Simulation summary

Compound & Symmetry & System & Method & Remark & Result \\
\hline
Rh(CH2CHCH2)(CH2CHCH) adsorbed on Rh(111) & - & - & rev-vdW-DF2 & - & shortest bond from adsorbate Rh to surface Rh 2.49 Å; shortest adsorbate-to-substrate C–Rh bond distance 2.08 Å; longest rhodium-carbon bond length in the adsorbate 2.19 Å; largest C-C bond length inside the adsorbate 1.46 Å \\
bare Ru(0001) surface & - & ordered monolayer of the thiol C12H10S (R-SH → RS* + ½ H2, R = biphenyl-4-yl), 3.97 molecules per nm², 2 per cell & r2SCAN+rVV10 on rev-vdW-DF2 geometries & this kind of calculation missed its lab check; such changes were mostly too negative & change in work function after coating (Δφ) -1.85 eV \\
Ga-Zn-O in the amorphous phase (Ga:Zn at. ratio 1:5) & - & Ga atom (with a share of the trapped electrons; neighbours O at 1.93, 1.99, 2.01 and 2.08 Å; nearest metal Zn at 2.39 Å; 2.26 Å from the defect) at an O vacancy holding one H (charge -1; as H on metal; the missing O was bonded to 1 Ga and 3 Zn; nearest metals Zn at 1.4 Å, Zn at 1.9 Å, Zn at 2.0 Å, Ga at 2.3 Å and Zn at 3.3 Å) & LAK on r2SCAN geometries & such values missed their lab check; a learned potential made the glass; it may ionize in a larger cell; metals trap two of the electrons, and in HSE06 such forms are almost never as stable as charge +1 & C_Q(⁷¹Ga) -22.2 MHz; electric-field-gradient (EFG) asymmetry η 0.57 \\
Au (gold) & Fm$\bar{3}$m & $\mathrm{Mg_{Au}}$ & LAK + defect scattering theory & spin-orbit coupling would change it & residual resistivity per atomic percent in the dilute limit 1.32 μΩ cm per at.% \\
Ge-doped wurtzite AlN with Ge on 18.8% of cation sites and charge-compensating vacancies on 6.25% of cation sites & - & stress-free, one quasi-random Al36Ge9N48 cell & r2SCAN+rVV10 & the same calculation in HSE06 missed its lab check & computed band gap (counting any defect levels) 2.97 eV \\
amorphous SiO2 with 4.1 OH per nm², carrying the product of O-H* + Mo(cht)(CO)3 → O-Mo(CO)3(cht·H)* & - & reaction Mo(CO)3(cht·H)* + H2 → Mo(CO)2(cht·H)(H2)* + CO, 1.45 nm² cell & rev-vdW-DF2//r2SCAN+rVV10 & not checked against measurements; from a constrained structure, not a true saddle; one patch of a glass that a learned potential made; the slab has a lower form & ΔE‡ (from the adsorbed state) 1.21 eV; transition-state energy referenced to the reactants at infinite separation 1.07 eV \\
N on O's site in amorphous In-Ga oxide (In:Ga = 1:5) & - & at an O site originally bonded to Ga at 1.87 Å, Ga at 1.91 Å, Ga at 1.92 Å & DD-PBE0 & a learned potential made the glass; not checked against measurements, and a related check on crystals missed; one site in one model & (+/−) charge transition level below the CBM 1.23 eV; (+/−) charge transition level above the VBM 3.15 eV \\
Al$_3$V (vanadium trialuminide) & I4/mmm & vanadium-on-aluminum-site plus aluminum monovacancy pair, D022 structure & RPBE + transition-state theory with r2SCAN vibrations & the same calculation in r2SCAN missed its lab check on diffusion in compounds; uses lower magnetic states in which it wasn't relaxed & log10(D$_{defect}$,c / cm² s⁻¹) at 300 °C -12.7 \\
Nb-substituted 2H-MoSe$_2$ (P63/mmc, 3.12% of Mo replaced, N_Nb = 5.0×10²⁰ cm⁻³) & - & bulk layered crystal, periodic array of neutral dopants, at the undoped r2SCAN+rVV10 lattice, no spin-orbit coupling & LAK on r2SCAN+rVV10 geometries & not checked against measurements & Fermi-surface band velocity as a fraction of the undoped band's, corrected for folding by the dopant superlattice 0.96; band-unfolding weight on the Fermi surface 80 %; Nb character of the band at the Fermi surface 5.6 %; projection of the pristine host band onto the atom the dopant replaces, at the Fermi surface 2.2 % \\
Sc-substituted wurtzite AlN (8.33% cation-site substitution) & - & (0001) film at +3% biaxial strain, one quasi-random Al44Sc4N48 cell, uniform polarization reversal through the layered hexagonal structure & HSE06 on r2SCAN+rVV10 geometries & not checked against measurements & polarization reversal barrier 168.6 meV per formula unit \\
graphite(0001) & - & one impact of a neutral 14 eV Ar atom, incident at 45° from the normal, on a line that passes 1.26 Å from C at the top and 0.43 Å from C at the top, slab at 0 K & r2SCAN molecular dynamics & not checked against measurements; one trajectory, not a mean & reflected Ar kinetic energy 6.06 eV; Ar energy retention on reflection 43.3 %; exit angle of the scattered Ar from the surface normal 59 deg; change in flight direction of the Ar projectile on reflection 76 deg \\
wurtzite AlN co-doped with Ca (8.33% of cation sites) and Si (8.33% of cation sites) & - & (0001) film at +3% biaxial strain, one quasi-random Al40Ca4Si4N48 cell, single domain & LDA & the same calculation in r2SCAN+rVV10 missed its lab check & substrate-clamped piezoelectric constant d$_{33}$,f in the out-of-plane direction 9.43 pm/V \\
gas-phase dissociative electron attachment e⁻ + GaMePh → GaMe + Ph⁻ & - & - & PBE0-D3(BJ)//ωB97X-D3(BJ) & not checked against measurements & thermodynamic threshold energy at 0 K 0.96 eV \\
CoSi$_2$ (cobalt disilicide) & Fm$\bar{3}$m & fluorite-type structure, in tension along [100], other stresses relaxed & r2SCAN & run without spin, though a magnetic state lies lower at the highest stress; past the first instability in r2SCAN & interatomic distance for the most elongated Si–Si neighbor pair under 30% tensile strain 3.453 Å; interatomic distance for the most elongated Si–Si neighbor pair under 32.5% tensile strain 3.520 Å; interatomic distance for the most elongated Si–Si neighbor pair under 35% tensile strain 3.586 Å; interatomic distance for the most elongated Si–Si neighbor pair under 37.5% tensile strain 3.653 Å; interatomic distance for the most elongated Si–Si neighbor pair under 40% tensile strain 3.719 Å; interatomic distance for the most elongated Si–Si neighbor pair under 42.5% tensile strain 3.785 Å \\
Si$_4$O$_5$N$_2$ on (001)-oriented Si & - & Si atom (bonded to 3 Si at 2.35 to 2.45 Å; 2.4 Å from the defect's centre; 3.3 Å into the Si from the interface) at a Si vacancy (charge -1; spin moment 1 μB; 1.8 Å into the Si from the interface) in a stack & r2SCAN ΔSCF on HSE06 geometries & atoms' shifts narrowly missed their lab check; one small model of the interface; the mean of any spin-split line; the frozen core made Si's shifts 12% too large in test molecules & Si 2p chemical shift relative to the same atom in the absence of the defect -1.32 eV \\
gaseous ZnH & - & name: zinc monohydride & ωB97M-V//ωB97X-D3(BJ) & - & weight of Zn-centered 4s orbitals in the relaxed anion's excess-electron orbital 42 %; weight of H-centered 1s orbitals in the relaxed anion's excess-electron orbital 38 %; added-electron orbital character not attributable to occupied free-atom shells (geometry-optimized anion) 20 %; RMS radius of the excess-electron orbital in the relaxed anion 2.2 Å \\
the reaction AlH(CH3)* → Al(CH3)* + H* on Al-terminated RuAl(100) & - & - & optB88-vdW//rev-vdW-DF2 & the same calculation in rev-vdW-DF2 missed its lab check & activation energy from the adsorbed reactant 0.88 eV \\
CH$_3$C(CH$_2$)CH$_3$ adsorbed on Al$_3$Sc(111) exposing both Al and Sc atoms & - & - & RPBE//rev-vdW-DF2 & the same calculation in rev-vdW-DF2 missed its lab check & adsorbate binding energy (negative = attractive) 0.06 eV; formation energy relative to CH$_4$(g) and H$_2$(g) 3.74 eV \\
N replacing one S atom in isolated 1L puckered SnS & - & - & HSE06 & such values missed their lab check & (+/0) charge transition level above the VBM 0.46 eV; (+/0) charge transition level below the CBM 1.77 eV; ε(+1/0) vs. vacuum -4.75 eV; (0/−) charge transition level above the VBM 0.76 eV; (0/−) charge transition level below the CBM 1.47 eV; ε(0/-1) vs. vacuum -4.45 eV \\
Ga-Zn-O in the amorphous phase (Ga:Zn at. ratio 1:2) & - & Zn atom (neighbours O at 1.90, 1.90, 1.98 and 2.22 Å; nearest metal Ga at 2.84 Å; 4.76 Å from the defect) at an O vacancy (charge +1; the missing O was bonded to 1 Ga and 2 Zn; nearest metals Ga at 1.7 Å, Zn at 2.0 Å, Zn at 2.3 Å, Ga at 3.2 Å and Ga at 3.5 Å) & LAK on r2SCAN geometries & a learned potential made the glass; this form is never the stable one in HSE06 & s-projected atomic spin population (PAW sphere) 0.004 electrons; l = 1 projected spin population in the atom's PAW augmentation sphere 0.004 electrons; n$_d$↑ − n$_d$↓ in the atom's PAW sphere 0.004 electrons \\
P6₃mc phase of ZnO with 2.08% of its zinc atoms replaced by molybdenum (8.8×10²⁰ cm⁻³) & - & periodic array of neutral dopants, at the undoped r2SCAN lattice, no spin-orbit coupling & LAK on r2SCAN geometries & not checked against measurements & mean energy of the second-lowest minority-spin Mo d level in the conduction band (above the valence band edge) 3.81 eV; bottom of the second-lowest minority-spin Mo d level in the conduction band (above the valence band edge) 3.33 eV; top of the second-lowest minority-spin Mo d level in the conduction band (above the valence band edge) 4.42 eV; filling of the second-lowest minority-spin Mo d level in the conduction band 0.0 %; share on Mo of the second-lowest minority-spin Mo d level in the conduction band 57 % \\
free pair of neutral potassium and krypton atoms & - & lowest electronic state found & scalar-relativistic r2SCAN & - & relative energy E$_{rel}$ of the second-lowest vs. the lowest electronic configuration found at 0.45 Å 0.88 eV; relative energy E$_{rel}$ of the second-lowest vs. the lowest electronic configuration found at 0.6 Å 0.22 eV; relative energy E$_{rel}$ of the second-lowest vs. the lowest electronic configuration found at 0.9 Å 0.33 eV; relative energy E$_{rel}$ of the second-lowest vs. the lowest electronic configuration found at 1 Å 0.89 eV; relative energy E$_{rel}$ of the second-lowest vs. the lowest electronic configuration found at 1.1 Å 0.39 eV; relative energy E$_{rel}$ of the second-lowest vs. the lowest electronic configuration found at 1.2 Å 0.24 eV \\
Ti-terminated C49 TiSi2(010) / 8 O atoms per nm² / Si2-terminated C49 TiSi2(010) junction & - & listed from the bottom up, close-packed rows parallel & LAK + Landauer transport & the same calculation in r2SCAN missed its lab check on sharp joins of pure metals; an idealized interface; may not be converged; a lower structure may exist & area-specific resistance 12.3 fΩ m²; mean electron reflection probability 72.3 %; specific Landauer conductance (per unit area) 0.05873 ×10¹⁵ S/m² \\
P21/c Hf$_{0.5}$Zr$_{0.5}$O$_2$ with 3.12% of the cations replaced by Sr, charge-balanced by O vacancies at 1.56% site concentration & - & clamped to the polar phase's (111) plane at +2% biaxial strain, in its own lowest orientation, one quasi-random Zr16Hf15SrO63 cell & r2SCAN+rVV10 & - & cell volume per cation 33.81 Å³; in-plane film stress, averaged over the two in-plane directions (tensile > 0) -2.0 GPa \\
Ni2ZnGe & Fm-3m & (001) top surface, current along [110], single crystal with fully diffuse surfaces & r2SCAN + a Boltzmann size-effect model & not checked against measurements; its bulk resistivity comes from a calculation that missed its lab check & ρ$_{film}$ (5 nm, 295 K) 24.8 μΩ·cm; ρ$_{film}$ (10 nm, 295 K) 19.6 μΩ·cm; ρ$_{film}$ (20 nm, 295 K) 16.8 μΩ·cm \\
gas-phase elimination of an atomic iodine anion from GeHI$_3$⁻ to leave GeHI$_2$ & - & - & ωB97M-V//ωB97X-D3(BJ) & not checked against measurements & ΔE of dissociation at 0 K 1.64 eV \\
GaN (gallium mononitride) & - & $\mathrm{P_{N}}$–$\mathrm{P_{N}}$ complex, in its lowest form at each charge & r2SCAN & not checked against measurements & (2+/0) charge transition level above the VBM 0.29 eV; dε(+2/0)/dP, referenced to the VBM 4 meV/GPa; pressure coefficient of the energy separation from the (+2/0) level up to the CBM 32 meV/GPa \\
Rb$_3$Au$_7$ & Cmmm & r2SCAN structure, axes a < c < b & PBEsol + Boltzmann transport with a constant mean free path & the same calculation in r2SCAN missed its lab check; so anisotropic that a polycrystal's value can lie far from the mean & Hall carrier concentration n$_H$ at 295 K (from the magnitude of the mean R$_H$) 6.55 ×10²² cm⁻³; Hall mobility μ$_H$ at 295 K per nanometer of mean free path 0.286 cm²/(V s) \\
interstitial H in amorphous In-Zn oxide (In:Zn = 1:1) & - & 162-atom sample no. 6, Fermi level at the conduction band minimum, against ½H2 & HSE06 (relaxed in HSE06) & a learned potential made the glass; not checked against measurements; the trap may ionise in a larger cell & formation energy at the energetically preferred site for a hydroxyl beside a pair of trapped electrons, net charge -1 -0.03 eV \\
Al$_8$Mo$_3$ & C2/m & $\mathrm{V_{Mo}}$, site of multiplicity 2 and symmetry 2/m, cell with β = 101° & r2SCAN + dilute-defect thermodynamics with r2SCAN vibrations & this method missed its lab check on diffusion in compounds; uses lower magnetic states in which it wasn't relaxed & log10 of the equilibrium defect site fraction (per lattice site) at 400 °C, on-stoichiometry -13.5; log10 of the equilibrium defect concentration per lattice site at 400 °C with 0.2 at.% excess Al -4.9; log10 of the equilibrium defect concentration per lattice site at 400 °C with 0.2 at.% excess Mo -21.4 \\
wurtzite AlN with B on 16.7% of the cation sites & - & (0001) film at -2% biaxial strain, one quasi-random Al40B8N48 cell, lowest unconstrained path found for polarization reversal in 48 formula units & r2SCAN & not checked against measurements & polarization reversal barrier 82.7 meV per formula unit \\
gas-phase dissociative ionization e⁻ + AlMe2(vinyl) → AlMe(vinyl)⁺ + CH3 + 2 e⁻ & - & - & B2GP-PLYP-D3(BJ)//ωB97X-D3(BJ) & not checked against measurements & thermodynamic threshold energy at 0 K 9.63 eV \\